Calculated properties

4H-Au / rev-vdW-DF2 / density of electronic states g(E) within roughly 0.2 eV on either side of the Fermi level 0.290 states/eV per atom
L10 PtNi in #123 / PBEsol / density of electronic states g(E) within roughly 0.2 eV on either side of the Fermi level 1.464 states/eV per atom / average electron speed at the Fermi level 3.618 10⁵ m/s / Drude plasma energy ħω_p averaged over directions 7.545 eV / ħω_p,ab 7.198 eV / ω_p ∥ c 8.194 eV / direction-averaged resistivity scaling figure of merit (ρ_0λ) 4.111 10⁻¹⁶ Ω m²
GaBPSb in Pmm2 / PBEsol / density of electronic states g(E) within roughly 0.2 eV on either side of the Fermi level 0.304 states/eV per atom / average electron speed at the Fermi level 8.045 10⁵ m/s
GaSb in #119 / LDA / density of electronic states g(E) within roughly 0.2 eV on either side of the Fermi level 0.379 states/eV per atom / average electron speed at the Fermi level 12.28 10⁵ m/s / energy difference ΔE with respect to the wurtzite phase 131.8 meV per atom
Co3Fe3Si2 in #160, -1% isotropic strain within the (0001) plane / BLYP / density of electronic states g(E) within roughly 0.2 eV on either side of the Fermi level 0.527 states/eV per atom / spin polarisation of the electronic states near the Fermi level -20.04 % / maximum local spin moment 2.697 μ_B
NiCo2Cu in #139 / PBE / density of electronic states g(E) within roughly 0.2 eV on either side of the Fermi level 1.188 states/eV per atom / average electron speed at the Fermi level 2.643 10⁵ m/s / spin polarisation of the electronic states near the Fermi level -72.67 % / maximum local spin moment 1.696 μ_B / Drude plasma energy ħω_p averaged over directions 6.099 eV / ħω_p,ab 6.114 eV
C15 TaV2 in Fd-3m, on the lattice of HfV2 / RPBE / density of electronic states g(E) within roughly 0.2 eV on either side of the Fermi level 1.564 states/eV per atom
TiMoC2 in #166 / LAK / density of electronic states g(E) within roughly 0.2 eV on either side of the Fermi level 0.323 states/eV per atom / average electron speed at the Fermi level 5.336 10⁵ m/s
Ga4BiAs2Sb in Pmm2 / PBE (remark: doubtful) / density of electronic states g(E) within roughly 0.2 eV on either side of the Fermi level 0.024 states/eV per atom
GeSb2S4 in #166, +1% biaxial strain in (0001), no Poisson relaxation / rVV10 / density of electronic states g(E) within roughly 0.2 eV on either side of the Fermi level 0.457 states/eV per atom / energy relative to the unstrained structure 1.871 meV per atom / ⟨σ_∥⟩ (tension positive) 1.263 GPa
TiIn2 in I4/mmm / WC (remark: doubtful) / density of electronic states g(E) within roughly 0.2 eV on either side of the Fermi level 0.531 states/eV per atom
TiHfO2 in #166, pressurized to 15 GPa / PBE / density of electronic states g(E) within roughly 0.2 eV on either side of the Fermi level 0.570 states/eV per atom / average electron speed at the Fermi level 4.323 10⁵ m/s
CuAl2 in #225, pressurized to 20 GPa / r2SCAN / density of electronic states g(E) within roughly 0.2 eV on either side of the Fermi level 0.248 states/eV per atom / average electron speed at the Fermi level 12.11 10⁵ m/s
SnAgLi2 in #225 / PBEsol / density of electronic states g(E) within roughly 0.2 eV on either side of the Fermi level 0.297 states/eV per atom / average electron speed at the Fermi level 10.63 10⁵ m/s
TaWZr2Si4 in #6 / PBEsol / density of electronic states g(E) within roughly 0.2 eV on either side of the Fermi level 0.589 states/eV per atom
BiAgGe2P4 in #82, +2% isotropic strain within the (001) plane / PBE / density of electronic states g(E) within roughly 0.2 eV on either side of the Fermi level 0.148 states/eV per atom / energy relative to the unstrained structure 3.221 meV per atom / ⟨σ_∥⟩ (tension positive) 1.044 GPa
GeSi2C2 in #160, +1.6% isotropic strain within the (0001) plane / LDA / density of electronic states g(E) within roughly 0.2 eV on either side of the Fermi level 0.118 states/eV per atom
V4TaN5 in #187 / PBEsol (remark: doubtful) / density of electronic states g(E) within roughly 0.2 eV on either side of the Fermi level 0.142 states/eV per atom
CdCaO2 in #123 / PBE / density of electronic states g(E) within roughly 0.2 eV on either side of the Fermi level 0.086 states/eV per atom
Ni2GeSi in #11 / LDA / density of electronic states g(E) within roughly 0.2 eV on either side of the Fermi level 0.292 states/eV per atom
Pb2Bi in P6/mmm / RPBE+SOC (remark: doubtful) / density of electronic states g(E) within roughly 0.2 eV on either side of the Fermi level 0.793 states/eV per atom / average electron speed at the Fermi level 6.846 10⁵ m/s
WInO3 in #221, +0.75% uniaxial strain parallel to [001] / PBEsol (remark: doubtful) / density of electronic states g(E) within roughly 0.2 eV on either side of the Fermi level 0.240 states/eV per atom
TaMoN2 in P-3m1 / LAK / density of electronic states g(E) within roughly 0.2 eV on either side of the Fermi level 0.405 states/eV per atom / average electron speed at the Fermi level 6.054 10⁵ m/s
BiSnCuAu in #156, +1% isotropic strain within the (11-20) plane / PBE / density of electronic states g(E) within roughly 0.2 eV on either side of the Fermi level 0.449 states/eV per atom / average electron speed at the Fermi level 7.956 10⁵ m/s / energy relative to the unstrained structure 1.270 meV per atom / ⟨σ_∥⟩ (tension positive) 0.856 GPa
MoAs in #109, same cell size and shape as NbAs / SCAN / density of electronic states g(E) within roughly 0.2 eV on either side of the Fermi level 0.673 states/eV per atom / average electron speed at the Fermi level 3.639 10⁵ m/s
Pb3Si5 in P3m1 / SCAN / density of electronic states g(E) within roughly 0.2 eV on either side of the Fermi level 0.237 states/eV per atom
Ti2ZrN2O in #107, +1% isotropic strain within the (100) plane / RPBE / density of electronic states g(E) within roughly 0.2 eV on either side of the Fermi level 0.516 states/eV per atom / energy relative to the unstrained structure 2.374 meV per atom / ⟨σ_∥⟩ (tension positive) 3.255 GPa
Ta2HfSi6 in C222 / PW91 / density of electronic states g(E) within roughly 0.2 eV on either side of the Fermi level 0.210 states/eV per atom
Sc2TaMg in #25, pressurized to 8 GPa / SCAN (remark: doubtful: the average over energy may be far from the value at the Fermi level itself, and can even change the other way) / density of electronic states g(E) within roughly 0.2 eV on either side of the Fermi level 1.099 states/eV per atom
Co2Ru2TiTa in #44, -4.5% isotropic strain within the (010) plane / TPSS / density of electronic states g(E) within roughly 0.2 eV on either side of the Fermi level 1.213 states/eV per atom
GaBNSb in #156 / rSCAN / density of electronic states g(E) within roughly 0.2 eV on either side of the Fermi level 0.105 states/eV per atom
TiSTe, sheet / r2SCAN (remark: doubtful) / density of electronic states g(E) within roughly 0.2 eV on either side of the Fermi level 0.281 states/eV per atom